First-principles data

1. a-InGaZnO4, O atom (bonded to 3 In and 1 Ga at 1.90 to 2.29 Å), defect-free, quenched sample 5: DFT (r2SCAN) (remark: such values missed their lab check; a learned potential made the glass) NQCC C_Q for ¹⁷O -3.22 MHz, asymmetry η_Q of the quadrupole coupling tensor 0.32